Computed values

We ran HISS on HgGa2Se4 (P-42m, #111) and found that its lowest optical-branch frequency at the BZ center (negative for an imaginary mode) is 47.41 cm^-1.
When NaLaTe2 (R-3m, #166) is calculated with optB88-vdW, the lowest optical-branch frequency at the BZ center (negative for an imaginary mode) is 91.57 cm^-1.
When Ta2Si3C5 (P3m1, #156) (uniaxial ε_[0001] = -2.25%, ε_⊥ = 0) is calculated with SevenNet-l3i5 (machine-learned potential), the lowest optical-branch frequency at the BZ center (negative for an imaginary mode) is 48.06 cm^-1.
When AgPbTeF (P4/nmm, #129) is calculated with GGA-PBEsol, the lowest optical-branch frequency at the BZ center (negative for an imaginary mode) is 37.56 cm^-1, the mean high-frequency relative permittivity is 12.18 and the static refractive index n(0) averaged over directions is 3.489.
We ran DFT-LDA on B1 CdO (-0.8% uniaxial strain parallel to [001]) and found that its lowest optical-branch frequency at the BZ center (negative for an imaginary mode) is 281.1 cm^-1.
We ran r2SCAN+D3(BJ) on TaZrS3Te (P3m1, #156) and found that its lowest optical-branch frequency at the BZ center (negative for an imaginary mode) is 24.85 cm^-1.
We ran EAM (force field) on Cu3PtNi2 (P3m1) and found that its lowest optical-branch frequency at the BZ center (negative for an imaginary mode) is 44.18 cm^-1.
When Sc2CuPd (Fm-3m) (on the lattice of Sc2PtPd) is calculated with r²SCAN, the lowest optical-branch frequency at the BZ center (negative for an imaginary mode) is 72.62 cm^-1, the λ is 0.447 and the average distance an electron travels between collisions at 300 K is 5.064 nm.
We ran rVV10 on Ta2Sn2S7Se (P3m1) (-0.75% uniaxial strain along [11-20]) and found that its lowest optical-branch frequency at the BZ center (negative for an imaginary mode) is 17.59 cm^-1.
When CdAs2 (I4122, #98) ((110)-plane biaxial strain: -1.5%) is calculated with GGA-PBEsol, the lowest optical-branch frequency at the BZ center (negative for an imaginary mode) is 46.48 cm^-1.
We ran SevenNet-0 (machine-learned potential) on MgCdZn3Te5 (R3m) and found that its lowest optical-branch frequency at the BZ center (negative for an imaginary mode) is 21.97 cm^-1.
When In4Se3S (R3m, #160) ((0001)-plane biaxial strain: -1%) is calculated with rVV10, the lowest optical-branch frequency at the BZ center (negative for an imaginary mode) is 19.31 cm^-1.